ordered Ga0.5Al0.5Sb (space group P-4m2), interstitial Fe atom, an ordered alloy
functional: DFT-HSE06
remark: a lower state may be missing; a further charge may be stable; this method missed its lab check
highest stable charge: 1 e
lowest stable charge: 0.00 e

β-Si3N4(0001) with 6.0 × 10¹⁴ NH2/cm² and 6.0 × 10¹⁴ NH/cm², etch step (*N)SiF3 + CHF3(g) → *N(CHF2) + SiF4(g) (CHF3 breaking the last Si-N back bond; once the site has reacted with 2 HF), 1.50 nm² cell
functional: rev-vdW-DF2//r2SCAN+rVV10
remark: not checked against measurements
adsorption energy before reaction (negative if bound): -0.34 eV
reaction energy (from the separated reactants to the separated products): -0.45 eV
reaction energy (from the separated reactants to the separated products, at the best site found): -0.64 eV
reaction energy (from the separated reactants to the adsorbed products, before desorption): -0.74 eV

gaseous GaC9H23N2 in the saturated vapor over solid Ga2(tBu)4(CH5N2)2 (CH5N2 has SMILES C[N-]N), molecular crystal, space group P21/c, 2 formula units per primitive cell, hypothetical packing copied from the Al analogue, an ordered model of a disordered crystal
functional: PBE0-D4//rev-vdW-DF2
remark: the same calculation in rev-vdW-DF2 missed its lab check on differences between like compounds; melting and decomposition are ignored; this method overstates metal-organics' vapor pressures, on average over tenfold
mole fraction (at the temperature where the vapor pressure is 1 Torr): 3.3e-05

alpha-quartz silicon dioxide, vacancy-P pair (v_Si–P_Si), net spin 0 μB at charge -1 and 1 μB at charge -2
functional: DFT-HSE06
remark: a lower electronic state was found; one charge is never the lowest (negative U); one vibration describes it poorly; from an extrapolated curve; such values missed their lab check
Huang Rhys factor (charge -2, from the geometry of charge -1): 210

CH3CH2CH3 adsorbed on Si/Ti-terminated Ti5Si3(0001)
functional: RPBE//rev-vdW-DF2
remark: the same calculation in rev-vdW-DF2 missed its lab check; the program warned about an electronic state
adsorption energy (negative if bound): 0.24 eV
formation energy (against CH4(g) and H2(g)): 1.84 eV

ZnInGaO4 (space group R3m), Sb on In's site, ordered model, charge +2
functional: PBEsol (partly with r2SCAN force constants) + T-matrix
remark: not checked against measurements; the defect's scattering is probably a little low; a charged defect's resonance can depend on the cell's size; the real, disordered material conducts heat much less well
lowest resonant phonon-scattering frequency (sharp or broad, from the scattering phase shifts): 2.4 THz

amorphous indium-gallium oxide (1:2 In:Ga), O atom (bonded to 1 In and 2 Ga; 3.84 Å from the defect) at an O vacancy holding one H (charge -1; as H on metal; the missing O was bonded to 1 In and 2 Ga; nearest metals Ga at 1.5 Å, In at 1.6 Å, Ga at 2.3 Å, Ga at 3.3 Å and In at 3.4 Å)
functional: LAK on r2SCAN geometries
remark: such values missed their lab check; a learned potential made the glass; metals trap two of the electrons, and in HSE06 such forms are almost never as stable as charge +1
quadrupole coupling C_Q of ¹⁷O: 6.07 MHz

Mo(110)-(2×1)-O (θ = 1/2, 3-fold hollow sites), C atom (in C9H24HfN3; bonded to 2 H, N and C; one of 3 alike) of reacted Hf(NEtMe)4 (split into C9H24HfN3 (on Mo and O) and C3H8N (on Mo)), coverage 0.55 per nm²
functional: r2SCAN on r2SCAN+rVV10 geometries
remark: other products may be lower; the hole is probably overscreened in this small cell; a charge-transfer final state, so the main line may lie higher
Bader charge of C (with the core hole, counting its charge): -0.73 e
adsorbate's gain of Bader electrons with the core hole (which overstates the charge transfer): 0.42

ordered Hf0.5Zr0.5O2 (space group Pc), Hf-site Ta, net spin 1 μB at charge 0 and 2 μB at charge -1
functional: r2SCAN + one-dimensional multiphonon theory with HSE06 coupling
remark: from an extrapolated curve; such values missed their lab check badly, and real capture can be far faster
direct multiphonon capture cross-section at 300 K (electron capture at charge 0): 1.2e-15 cm²

tetragonal (P42/nmc) Hf0.5Zr0.5O2 with Tb on 18.8% of the cation sites and compensating vacancies on 4.69% of the O sites, stress-free, one quasi-random Hf13Zr13Tb6O61 cell
functional: r2SCAN+rVV10
remark: the tetragonal cell is distorted, and is tetragonal only on average; nearer to cubic than to tetragonal
effective coordination number of O: 3.5
mean bond length of O: 2.170 Å

monoclinic Hf0.75Zr0.25O2, space group P21/c, with Ti substituted on 6.25% of the cation sublattice, stress-free, one quasi-random Hf23Zr7Ti2O64 cell
functional: DFT-HSE06
mean static permittivity (at fixed strain): 18.9
lowest principal static permittivity (at fixed strain): 15.5
middle principal static permittivity (at fixed strain): 19.4
highest principal static permittivity (at fixed strain): 21.8

aqueous oxidation of the Si-Si bond of SiH3-SiH3 (a cluster model of silicon) by H2O2 with H3O⁺, 3 further explicit waters, etchant at 1 mol/L, its parts already together, one-step oxidation
functional: r2SCAN-D4/SMD//B3LYP-D4
remark: this method missed its lab check; another saddle is lower in this method
Gibbs energy barrier at 25 °C (largest rise from the reactants or any minimum reached first): 98.3 kJ/mol
log10 of the Eyring rate per bond in s⁻¹ (25 °C, 1 mol/L of preassociated etchant): -4.4

4H-SiC(0001), with one OH on each top Si atom, ordered monolayer of the aminosilane C16H21NSi (O-H* + R-SiMe2(NMe2) → O-SiMe2R* + HNMe2, R = biphenyl-4-yl), 2.04 molecules per nm², 1 per cell
functional: BEEF-vdW on rev-vdW-DF2 geometries
remark: not checked against measurements; on the hexagonally stacked one of this polytype's two terraces; the reference surface relaxed to a lower form
reaction energy per molecule (from the uncoated surface and the gas, negative if favourable): -0.43 eV

In2S3 bilayer (α-In2Se3 type) with the upper layer fourfold side up on the lower layer fourfold side down, sliding from AbBcA BaCcB to AbBcA CbAaC, at -2% biaxial strain, sites lettered from the bottom, anions in capitals
functional: r2SCAN+rVV10
remark: not checked against measurements; a layer's own planes slip at some shifts, so it may keep its form only by symmetry
energy of a shear domain wall (Frenkel-Kontorova model): 0.690 eV/nm
energy of a tensile domain wall (Frenkel-Kontorova model): 1.300 eV/nm
width of a tensile domain wall (Frenkel-Kontorova model): 7.01 nm

substitutional Ag–V_Ru pair diffusion along the Σ3 (111)[1-10] symmetric tilt grain boundary in CsCl-type RuAl
functional: DFT-PBEsol
remark: not checked against measurements
migration barrier (along [1-10]): 3.17 eV
migration barrier (along [11-2]): 3.17 eV
migration barrier in the easiest direction minus the bulk's: 0.84 eV
migration barrier in the easiest direction minus the bulk's, plus the segregation energy: -0.43 eV

zinc-blende gallium(III) phosphide, vacancy-Te pair (v_P–Te_P), charge +1, spin 1/2, about C1 symmetry, nucleus: Te with 4 Ga at 2.62 to 2.89 Å, part of the defect, 4.24 Å from the atom with the most spin
functional: DD-PBE0 on HSE06 geometries
remark: this charge is never the stable one
net spin on the atom (in its Voronoi cell): 0.012 electrons

amorphous SiOCN with 11% H (modelled as Si40O40N18C10H14), reaction Si-C + H2S → Si-SH + H-C of one molecule with one Si-C bond, mean over 3 typical bonds
functional: PBE0-D3(BJ) on r2SCAN+rVV10 geometries
remark: the same calculation in r2SCAN+rVV10 missed its lab check on reaction energies; the glass is a bond-switching model; many such bonds gave no path
reaction energy (from the free gas and the empty glass, negative if favourable): 0.52 eV

amorphous mixed oxide of indium, gallium and zinc in the atomic proportions 2:3:1, O atom (bonded to 1 In and 2 Ga at 1.87 to 2.17 Å), defect-free, quenched sample 4
functional: LAK on r2SCAN geometries
remark: such values missed their lab check; a learned potential made the glass
quadrupole coupling C_Q of ¹⁷O: 4.17 MHz

zirconium monocarbide (ZrC) (space group Fm-3m), Y diffusion via vacancies, on Zr's site, paired with a vacancy of Zr
functional: DFT-r2SCAN
remark: this method missed its lab check; a lower path may be missing
activation energy of diffusion at a fixed vacancy concentration: 4.35 eV

bare monoclinic ZrO2 (-111) slab, band of the rock of CH3 bonded to N (mixed with the antisymmetric N-C stretch of CH3 bonded to N; the 3rd highest in wavenumber of 3 such; one mode per cell) at the reacting site after the step SiMe3(NMe2) → SiMe3* + NMe2*, 1.3 nm² cell
functional: r2SCAN+rVV10
remark: not checked against measurements; the product may have lower forms
infrared intensity (per cell, field normal to the surface): 1.3 km/mol

a Ge dangling bond (backed by two Ge and one O) near the interface of Al2O3 on Ge(001), 0.3 Å into the Ge from interface 2, the lower (001) face of Ge against Al2O3, total charge 0, reaction: Ge-H + HF → Ge-F + H2
functional: DFT-HSE06
remark: one path at one site in one model; not checked against measurements
energy of the transition state relative to the neutral passivated site alone and HF in the gas: 1.74 eV
reaction energy from separated reactants to separated products: 0.18 eV

(2×1)-reconstructed Si0.5Ge0.5(100) surface with each dimer atom terminated by one hydrogen atom, etch step (*Ge)2(*GeH)SiH + H2O2(g) → (*Ge)(*GeH)SiH(OH) + *Ge(OH) (H2O2 breaking the Si-Ge back bond), at the Si that starts bonded to H at 1.49, Ge at 2.38, Ge at 2.39 and Ge at 2.45 Å, whose 2.39 Å bond breaks, 1.22 nm² cell
functional: rev-vdW-DF2//r2SCAN+rVV10
remark: not checked against measurements; one random arrangement of the alloy
adsorption energy before reaction (negative if bound): -0.29 eV
reaction energy (from the separated reactants to the product): -3.48 eV

fourth transition state in the aqueous cleavage of the Si-O bond of SiF3-OB(OH)2 (a cluster model of borosilicate glass) by acid hydrolysis with H3O⁺, 3 further explicit waters, etchant at 1 mol/L, associative path; at this point: Si-O breaks
functional: B3LYP-D4/C-PCM
Si-O distance (bond to the leaving group): 2.417 Å
magnitude of the imaginary frequency: 32 cm-1

amorphous indium zinc oxide (In:Zn = 5:1 in atomic ratio) with interstitial hydrogen, 174-atom sample no. 5, Fermi level at the conduction band minimum, against ½H2
functional: DD-PBE0
remark: a learned potential made the glass; the activation energy is too high, to judge by measurements
lowest formation energy plus long-range migration barrier (charge +1): -0.02 eV